compound & space group & case & functional & result \\
\hline
SiC & No. 186 & C-site F impurity at the basal 90° Shockley partial dislocation with Si core, 4H polytype, Burgers vector 1/3⟨1-100⟩, line along ⟨11-20⟩, glide plane (0001), core structure: glide set, with the single-period reconstruction, one defect per 12.3 Å of line & r²SCAN & distance from F to its nearest atom (in the bulk, charge +1) 1.79 Å; Löwdin charge of F (in the bulk, charge +1) -0.42 e \\
GaAs & No. 216 & F interstitial at the As-core 30° Shockley partial dislocation, Burgers vector 1/6⟨112⟩, line along ⟨110⟩, glide plane (111), core structure: glide set, with its core atoms paired along the line, one defect per 16.0 Å of line & r²SCAN & distance from F to its nearest atom (at the core, charge -1) 1.92 Å; Löwdin charge of F (at the core, charge -1) -0.54 e; distance of its best site from the core's centre (charge -1) 0.3 Å; excess Voronoi volume of its best site in the clean core (charge -1) 4.6 % \\